First-principles data

Within LAK on r²SCAN geometries, GaSb (F-43m) with C on 3.12% of the Sb sites (5.5×10²⁰ cm⁻³) (periodic array of neutral dopants, at the undoped r2SCAN+rVV10 lattice, no spin-orbit coupling) (remark: the same calculation in HSE06 missed its lab check) is found to have an increase in the optical gap ΔEg,opt (undoped host, rigid bands, equal hole density) of 0.471 eV, an optical m* (undoped host, RBA, same hole density p) of 0.325 mₑ and an unscreened plasma energy of the undoped host in the rigid-band approximation at the same hole concentration of 1.53 eV.
Within TASK on r²SCAN geometries, Ge (Fd-3m) with Zn on 1.56% of the Ge sites (6.8×10²⁰ cm⁻³) (periodic array of neutral dopants, at the undoped r2SCAN lattice, no spin-orbit coupling, conduction band edge taken at L) (remark: the same calculation in HSE06 missed its lab check) is found to have an increase in the optical gap ΔEg,opt (undoped host, rigid bands, equal hole density) of 0.974 eV, an optical m* (undoped host, RBA, same hole density p) of 0.297 mₑ and an unscreened plasma energy of the undoped host in the rigid-band approximation at the same hole concentration of 2.52 eV.
Within LAK on r²SCAN geometries, MgZnO₂ (Pmc21) with 6.25% of the Mg sites occupied by Si (1.3×10²¹ cm⁻³) (ordered alloy, periodic array of neutral dopants, at the undoped r2SCAN lattice, no spin-orbit coupling) (remark: the same calculation in HSE06 missed its lab check) is found to have a rigid-band blue shift of the absorption edge of the undoped host at the same electron density of 1.577 eV, a rigid-band conductivity effective mass of the pure host at the same free-electron density of 0.596 mₑ and an unscreened ħω_p (undoped host, rigid bands, same electron concentration) of 2.47 eV.
Within HSE06 on r²SCAN+rVV10 geometries, Si-doped γ-InSe (space group R3m), 6.25% Si on the In sublattice, 1.1×10²¹ cm⁻³ (bulk layered crystal, periodic array of neutral dopants, site beside 3 Se and 1 In (in its layer's upper half, along z), at the undoped r2SCAN+rVV10 lattice, site symmetry 3m, no spin-orbit coupling) (remark: this method missed its lab check; another form is close in energy, and other methods may prefer it; the sampled k-points may miss some valleys) is found to have an upward shift of the absorption onset energy (pristine host, same electron density, uniform neutralising background) of 0.990 eV, an optical mass of the pristine host at the same free-electron density with compensating jellium of 0.381 mₑ and a bare plasma frequency ωp of the dopant-free host with equally many electrons in jellium of 1.96 eV.
As-substituted γ-InSe (R3m, 3.12% As on the Se site, 5.3×10²⁰ cm⁻³) (bulk layered crystal, periodic array of neutral dopants, site beside 3 In (in its layer's lower half, along z), at the undoped r2SCAN+rVV10 lattice, site symmetry 3m, no spin-orbit coupling) was studied in r²SCAN on r²SCAN+rVV10 geometries (remark: the same calculation in HSE06 missed its lab check; another form is close in energy, and other methods may prefer it), where its increase in the optical gap ΔEg,opt (undoped host, rigid bands, equal hole density) equals 0.611 eV, its optical m* (undoped host, RBA, same hole density p) equals 0.548 mₑ and its unscreened plasma energy of the undoped host in the rigid-band approximation at the same hole concentration equals 1.16 eV.
bulk GaSb (F-43m) in which S substitutes for 6.25% of the Sb (N_S = 1.1×10²¹ cm⁻³) (periodic array of neutral dopants, at the undoped r2SCAN+rVV10 lattice, no spin-orbit coupling) was studied in HSE06 on r²SCAN geometries (remark: this method missed its lab check), where its rigid-band blue shift of the absorption edge of the undoped host at the same electron density equals 0.681 eV, its rigid-band conductivity effective mass of the pure host at the same free-electron density equals 0.203 mₑ and its unscreened ħω_p (undoped host, rigid bands, same electron concentration) equals 2.73 eV.
Within TASK on r²SCAN geometries, P-doped CdTe (F-43m, 9.0×10²⁰ cm⁻³, 6.25% of Te sites substituted) (periodic array of neutral dopants, at the undoped r2SCAN+rVV10 lattice, no spin-orbit coupling) (remark: the same calculation in HSE06 missed its lab check) is found to have a doping-induced increase in optical bandgap of 0.300 eV, a hole Drude effective mass of 0.648 mₑ and an unscreened plasma frequency of 1.39 eV.
CdTe (F-43m) with Br on 6.25% of the Te sites (9.0×10²⁰ cm⁻³) (periodic array of neutral dopants, at the undoped r2SCAN+rVV10 lattice, no spin-orbit coupling) was studied in LAK on r²SCAN geometries (remark: the same calculation in HSE06 missed its lab check; the sampled k-points may miss some valleys), where its upward shift of the absorption onset energy (pristine host, same electron density, uniform neutralising background) equals 1.199 eV, its optical mass of the pristine host at the same free-electron density with compensating jellium equals 0.363 mₑ and its bare plasma frequency ωp of the dopant-free host with equally many electrons in jellium equals 1.85 eV.
Te-doped InSb (F-43m, 2.3×10²⁰ cm⁻³, 1.56% of Sb sites substituted) (periodic array of neutral dopants, at the undoped r2SCAN+rVV10 lattice, no spin-orbit coupling) was studied in r²SCAN (remark: the same calculation in HSE06 missed its lab check; the sampled k-points may miss some valleys), where its upward shift of the absorption onset energy (pristine host, same electron density, uniform neutralising background) equals 0.886 eV, its optical mass of the pristine host at the same free-electron density with compensating jellium equals 0.160 mₑ and its bare plasma frequency ωp of the dopant-free host with equally many electrons in jellium equals 1.39 eV.